Computed values

Crystal & System & Theory & Remark & Result \\
\hline
amorphous indium-zinc oxide (1:2 In:Zn) & O atom (bonded to 1 In and 3 Zn at 1.96 to 2.18 Å), defect-free, quenched sample 5 & DFT-r2SCAN & such values missed their lab check; a learned potential made the glass & nuclear quadrupole coupling constant C_Q of ¹⁷O 3.13 MHz; quadrupolar asymmetry 0.80 \\
gaseous MoCl5(hmds) & name: (bis(trimethylsilyl)amido)pentachloromolybdenum & r2SCAN-D4//ωB97X-D3(BJ) & not checked against measurements & vertical ionization energy 8.82 eV; EA_v 3.24 eV; EA_ad 3.96 eV; first VDE of the corresponding monoanion 3.91 eV \\